Computed values

* GeSiO4 [I41md], neutral H interstitial, 48-atom cell, from the pure elements: r²SCAN+rVV10 (remark: doubtful: the cell isn't fully relaxed) formation energy E_f 3.6 eV